DFT results

When La4PS2Se in P2/m is calculated with r2SCAN+rVV10, the centroid of the occupied Se 4p PDOS (E_F = 0) is -4.27 eV, the occupation n_3p per S atom is 4.5 and the centroid of the occupied S 3p PDOS (E_F = 0) is -4.59 eV.

We ran r2SCAN+rVV10 on AgAs4GeSn2 in I-42m and found that its centroid of the occupied Ge 4s PDOS (E_F = 0) is -10.35 eV, its occupation n_4p per Ge atom is 2.4, its occupation n_4s per As atom is 1.7, its centroid of the occupied As 4s PDOS (E_F = 0) is -11.93 eV, its occupation n_4p per As atom is 3.6 and its centroid of the occupied As 4p PDOS (E_F = 0) is -4.11 eV.

We ran r2SCAN+rVV10 on Bi6CaLa in P4/mmm and found that its centroid of the occupied Bi 6p PDOS (E_F = 0) is -2.73 eV.

We ran r2SCAN+rVV10 on PuTe2 in P4/nmm and found that its centroid of the occupied Te 5p PDOS (E_F = 0) is -3.14 eV.

We ran r2SCAN+rVV10 on AsBaS3 in Pna21 and found that its centroid of the occupied S 3p PDOS (E_F = 0) is -2.27 eV.

We ran r2SCAN on LaCoP in I41md and found that its centroid of the occupied P 3p PDOS (E_F = 0) is -3.68 eV.

When filled skutterudite Co4P12Yb is calculated with r2SCAN, the centroid of the occupied P 3p PDOS (E_F = 0) is -5.43 eV.

We ran r2SCAN+rVV10 on Bi2InMg2 in P21/m and found that its centroid of the occupied Bi 6p PDOS (E_F = 0) is -2.31 eV.